Computed values

According to HSE06 hybrid DFT, calcite-type ScBO₃ has a calculated direct gap E_g^dir of 6.29 eV, a density of 3.44 g/cm3 and a decomposition energy (negative if stable) of -20 meV/atom. Experiment gives ScBO3 (R-3c) a density of 3.45 g/cm³ (calcite type).

At the HSE06 hybrid DFT level, Zn2TiO4 (Imma) shows a calculated direct gap E_g^dir of 3.40 eV. As measured, Zn2TiO4 (cubic inverse spinel, Fd-3m) has an optical gap of 3.44 eV (direct Tauc plot, phase assigned within multiphase powder, diffuse reflectance Tauc plot).

At the HSE06 hybrid DFT level, monoclinic In₂Ge₂O₇ (P2₁/c, #14) shows a calculated direct gap E_g^dir of 3.77 eV. When In2Ge2O7 (C2/m) is measured, the band gap is 4.43 eV.

According to HSE06 hybrid DFT, rhombohedral GdHIF (R3̄m, #166) has a calculated direct gap E_g^dir of 4.41 eV.